HSE06 predicts that SrLaAuTe2Se (Cmcm) has an optical dielectric constant of 8.18, a refractive index (RI) of 2.86, a n<sub>max</sub> − n<sub>min</sub> of 0.027, a reflectance in the transparent region below the gap of 0.232 and an α<sub>e</sub> of 30.2 Å³ per formula unit.
HSE06 gives K<sub>3</sub>MnCrO<sub>8</sub> (R3m, rhombohedral) an optical dielectric constant of 2.81, a refractive index (RI) of 1.68, a n<sub>max</sub> − n<sub>min</sub> of 0.044, a reflectance in the transparent region below the gap of 0.064 and an α<sub>e</sub> of 18.2 Å³ per formula unit.
HSE06 gives NiFeTa<sub>4</sub>O<sub>12</sub> (Cmmm, orthorhombic) an optical dielectric constant of 4.84, a refractive index (RI) of 2.20, a n<sub>max</sub> − n<sub>min</sub> of 0.111, a reflectance in the transparent region below the gap of 0.141 and an α<sub>e</sub> of 27.7 Å³ per formula unit.
r2SCAN gives V<sub>2</sub>O<sub>5</sub> (P-1, triclinic) an optical dielectric constant of 4.77, an ε<sub>0</sub> − ε<sub>∞</sub> of 40.5, a refractive index (RI) of 2.18, a n<sub>max</sub> − n<sub>min</sub> of 0.653, a reflectance in the transparent region below the gap of 0.138 and an α<sub>e</sub> of 12.7 Å³ per formula unit. Measurements on V2O5 (Pmmn) find an electronic permittivity of 4 and a refractive index of 2.42.
r2SCAN predicts that Lu<sub>4</sub>Zr<sub>3</sub>O<sub>12</sub> (P1, triclinic) has an optical dielectric constant of 4.33, an ε<sub>0</sub> − ε<sub>∞</sub> of 16.7, a refractive index (RI) of 2.08, a n<sub>max</sub> − n<sub>min</sub> of 0.048, a reflectance in the transparent region below the gap of 0.123 and an α<sub>e</sub> of 30.2 Å³ per formula unit.
HSE06 gives SrCa<sub>4</sub>P<sub>8</sub> (C2/m, monoclinic) an optical dielectric constant of 7.78, a refractive index (RI) of 2.79, a n<sub>max</sub> − n<sub>min</sub> of 0.067, a reflectance in the transparent region below the gap of 0.223 and an α<sub>e</sub> of 49.8 Å³ per formula unit.
PBEsol+U gives K<sub>2</sub>TaCl<sub>6</sub> (Fm-3m, cubic) (remark: has imaginary modes) an optical dielectric constant of 3.30, a refractive index (RI) of 1.82, a n<sub>max</sub> − n<sub>min</sub> of 0.000, a reflectance in the transparent region below the gap of 0.084, an α<sub>e</sub> of 25.1 Å³ per formula unit and a largest ω<sub>LO</sub> among the polar modes of 327 1/cm. Measurements on K2TaCl6 (phase not stated) find a refractive index of 1.789.
HSE06 predicts that TiRuAl<sub>2</sub> (F-43m, cubic) has an optical dielectric constant of 23.6, a refractive index (RI) of 4.86, a n<sub>max</sub> − n<sub>min</sub> of 0.000, a reflectance in the transparent region below the gap of 0.434 and an α<sub>e</sub> of 12.1 Å³ per formula unit.
HSE06 gives LaI<sub>3</sub> (Cmcm, orthorhombic) an optical dielectric constant of 4.86, a refractive index (RI) of 2.21, a n<sub>max</sub> − n<sub>min</sub> of 0.219, a reflectance in the transparent region below the gap of 0.141 and an α<sub>e</sub> of 21.0 Å³ per formula unit.
r2SCAN+U and HSE06 predicts that CrVO4-type TiPO<sub>4</sub> has an optical dielectric constant of 3.30, an ε<sub>0</sub> − ε<sub>∞</sub> of 5.59, a refractive index (RI) of 1.82, a n<sub>max</sub> − n<sub>min</sub> of 0.095, a reflectance in the transparent region below the gap of 0.084 and an α<sub>e</sub> of 7.00 Å³ per formula unit.
HSE06 gives Ag<sub>2</sub>Sc<sub>2</sub>TiS<sub>6</sub> (P-31m, trigonal) an optical dielectric constant of 9.08, a refractive index (RI) of 3.01, a n<sub>max</sub> − n<sub>min</sub> of 0.214, a reflectance in the transparent region below the gap of 0.252 and an α<sub>e</sub> of 37.6 Å³ per formula unit.
r2SCAN predicts that Y(SeO<sub>3</sub>)F (P2<sub>1</sub>/m, monoclinic) has an optical dielectric constant of 2.81, an ε<sub>0</sub> − ε<sub>∞</sub> of 4.93, a refractive index (RI) of 1.68, a n<sub>max</sub> − n<sub>min</sub> of 0.220, a reflectance in the transparent region below the gap of 0.064 and an α<sub>e</sub> of 9.03 Å³ per formula unit.